{"compound": "Ga3 Rh1", "space_group": "#63", "system": "(001) slab, top layer Ga, then RhGa", "method": "r2SCAN meta-GGA", "surface energy per unit area [J/m^2]": 1.29}
{"compound": "CuAu-I In₀.₅Al₀.₅As", "system": "(001) slab, top layer a half layer of In, then As", "method": "r²SCAN+rVV10", "surface energy per unit area [J/m^2]": 1.02}